DFT-HSE06 predicts that interstitial Mg in alpha-Ga2O3 (R-3c) has a nearest-neighbour Mg–O distance, charge state +2 of 2.00 Å.
DFT-HSE06 predicts that interstitial Mg (Mg$_{i}$) in wurtzite BeO (P6$_3$mc) has a nearest-neighbour Mg–O distance, charge state +2 of 1.86 Å.
DFT-HSE06 predicts that interstitial Mg (Mg$_{i}$) in sinoite (Si$_2$ON$_2$) has a nearest-neighbour Mg–O distance, charge state +2 of 2.14 Å and a nearest-neighbour Mg–O distance, charge state 0 of 1.91 Å.
DFT-HSE06 predicts that a Mg-for-Hf substitution (MgHf) in orthorhombic HfO$_2$ (Pca2$_1$) has a nearest-neighbour Mg–O distance, charge state +1 of 1.97 Å, a Δr(Mg) from the lattice site, q = +1 of 0.32 Å, a nearest-neighbour Mg–O distance, charge state 0 of 1.97 Å, a Δr(Mg) from the lattice site, q = 0 of 0.30 Å, a nearest-neighbour Mg–O distance, charge state -2 of 2.05 Å and a Δr(Mg) from the lattice site, q = -2 of 0.11 Å.
DD-RSH-CAM gives Mg on Hf's site in HfZrO4 (Cmmm) a nearest-neighbour Mg–O distance, charge state +2 of 1.86 Å, a Δr(Mg) from the lattice site, q = +2 of 0.51 Å, a nearest-neighbour Mg–O distance, charge state +1 of 1.91 Å, a Δr(Mg) from the lattice site, q = +1 of 0.42 Å, a nearest-neighbour Mg–O distance, charge state -1 of 2.08 Å and a Δr(Mg) from the lattice site, q = -1 of 0.10 Å.
DFT-r2SCAN gives a Mg-for-Li substitution (MgLi) in ferroelectric LiTaO$_3$ (R3c) a nearest-neighbour Mg–O distance, charge state 0 of 2.00 Å and a Δr(Mg) from the lattice site, q = 0 of 0.07 Å.
DD-RSH-CAM predicts that a Mg-for-Li substitution (MgLi) in ferroelectric LiNbO$_3$ has a nearest-neighbour Mg–O distance, charge state +1 of 2.05 Å, a Δr(Mg) from the lattice site, q = +1 of 0.06 Å, a nearest-neighbour Mg–O distance, charge state 0 of 2.05 Å and a Δr(Mg) from the lattice site, q = 0 of 0.09 Å.
DFT-r2SCAN predicts that interstitial Mg (Mg$_{i}$) in B-Ta$_2$O$_5$ (remark: this charge state isn't settled) has a nearest-neighbour Mg–O distance, charge state +1 of 1.94 Å.
DD-RSH-CAM gives interstitial Mg in hexagonal La2O3 (P-3m1) (remark: this charge state isn't settled) a nearest-neighbour Mg–O distance, charge state +2 of 2.21 Å and a nearest-neighbour Mg–O distance, charge state 0 of 1.95 Å.
DD-RSH-CAM predicts that a Mg-for-Dy substitution (MgDy) in C-type Dy$_2$O$_3$ (at the 8a Wyckoff position with 6 O nearest neighbours, average distance 2.28 Å) has a nearest-neighbour Mg–O distance, charge state -1 of 2.20 Å and a Δr(Mg) from the lattice site, q = -1 of 0.02 Å.
DD-RSH-CAM predicts that Mg on In's site in ZnInGaO4 (R3m) has a nearest-neighbour Mg–O distance, charge state +1 of 2.01 Å, a Δr(Mg) from the lattice site, q = +1 of 0.23 Å, a nearest-neighbour Mg–O distance, charge state 0 of 1.99 Å, a Δr(Mg) from the lattice site, q = 0 of 0.28 Å, a nearest-neighbour Mg–O distance, charge state -1 of 2.17 Å and a Δr(Mg) from the lattice site, q = -1 of 0.00 Å.
DD-RSH-CAM predicts that a Mg-for-Ge substitution (MgGe) in α-quartz GeO$_2$ (P3$_1$21) (remark: this charge state isn't settled) has a nearest-neighbour Mg–O distance, charge state +4 of 2.00 Å, a Δr(Mg) from the lattice site, q = +4 of 2.42 Å, a nearest-neighbour Mg–O distance, charge state +3 of 1.83 Å, a Δr(Mg) from the lattice site, q = +3 of 2.29 Å, a nearest-neighbour Mg–O distance, charge state -1 of 1.85 Å and a Δr(Mg) from the lattice site, q = -1 of 0.37 Å.
DD-RSH-CAM predicts that a Mg-for-Zr substitution (MgZr) in tetragonal ZrSiO$_4$ (I4$_1$/amd) (remark: this charge state isn't settled) has a nearest-neighbour Mg–O distance, charge state +2 of 1.86 Å, a Δr(Mg) from the lattice site, q = +2 of 0.55 Å, a nearest-neighbour Mg–O distance, charge state +1 of 1.87 Å, a Δr(Mg) from the lattice site, q = +1 of 0.41 Å, a nearest-neighbour Mg–O distance, charge state 0 of 2.01 Å and a Δr(Mg) from the lattice site, q = 0 of 0.34 Å.
DFT-HSE06 predicts that interstitial Mg (Mg$_{i}$) in cubic Sc$_2$O$_3$ (Ia$\bar{3}$) (remark: this charge state isn't settled) has a nearest-neighbour Mg–O distance, charge state -1 of 2.00 Å, a nearest-neighbour Mg–O distance, charge state -2 of 2.02 Å, a nearest-neighbour Mg–O distance, charge state -3 of 2.01 Å and a nearest-neighbour Mg–O distance, charge state -4 of 2.00 Å.
DD-RSH-CAM predicts that a Mg-for-Hf substitution (MgHf) in hafnon (HfSiO$_4$) (remark: this charge state isn't settled) has a nearest-neighbour Mg–O distance, charge state +2 of 1.86 Å, a Δr(Mg) from the lattice site, q = +2 of 0.53 Å, a nearest-neighbour Mg–O distance, charge state 0 of 2.00 Å, a Δr(Mg) from the lattice site, q = 0 of 0.33 Å, a nearest-neighbour Mg–O distance, charge state -2 of 2.14 Å and a Δr(Mg) from the lattice site, q = -2 of 0.00 Å.
DFT-r2SCAN gives interstitial Mg in ZrO2 (P42/nmc) a nearest-neighbour Mg–O distance, charge state +2 of 1.99 Å and a nearest-neighbour Mg–O distance, charge state +1 of 1.97 Å.
DFT-r2SCAN predicts that interstitial Mg in cubic SrTiO3 (Pm-3m) has a nearest-neighbour Mg–O distance, charge state +2 of 1.90 Å.
DFT-HSE06 predicts that a Mg-for-Ce substitution (MgCe) in ceria (CeO$_2$) (Fm$\bar{3}$m) (remark: this charge state isn't settled) has a nearest-neighbour Mg–O distance, charge state 0 of 2.05 Å, a Δr(Mg) from the lattice site, q = 0 of 0.49 Å, a nearest-neighbour Mg–O distance, charge state -2 of 2.35 Å and a Δr(Mg) from the lattice site, q = -2 of 0.03 Å.
DFT-r2SCAN predicts that interstitial Mg (Mg$_{i}$) in tetragonal PbTiO$_3$ has a nearest-neighbour Mg–O distance, charge state +2 of 1.93 Å and a nearest-neighbour Mg–O distance, charge state +1 of 1.92 Å.
DFT-r2SCAN gives a Mg-for-Ti substitution (MgTi) in tetragonal BaTiO$_3$ (remark: the perfect host is probably unstable at 0 K) a nearest-neighbour Mg–O distance, charge state 0 of 1.95 Å, a Δr(Mg) from the lattice site, q = 0 of 0.42 Å, a nearest-neighbour Mg–O distance, charge state -1 of 2.07 Å, a Δr(Mg) from the lattice site, q = -1 of 0.16 Å, a nearest-neighbour Mg–O distance, charge state -2 of 2.07 Å and a Δr(Mg) from the lattice site, q = -2 of 0.09 Å.
DFT-HSE06 predicts that a Mg-for-Cu substitution (MgCu) in cubic Cu$_2$O (Pn$\bar{3}$m) has a nearest-neighbour Mg–O distance, charge state +1 of 1.88 Å, a Δr(Mg) from the lattice site, q = +1 of 0.01 Å, a nearest-neighbour Mg–O distance, charge state 0 of 1.90 Å and a Δr(Mg) from the lattice site, q = 0 of 0.01 Å.
DD-RSH-CAM predicts that interstitial Mg (Mg$_{i}$) in cubic Y$_2$O$_3$ (Ia$\bar{3}$) has a nearest-neighbour Mg–O distance, charge state +2 of 1.89 Å, a nearest-neighbour Mg–O distance, charge state +1 of 1.87 Å and a nearest-neighbour Mg–O distance, charge state 0 of 1.86 Å.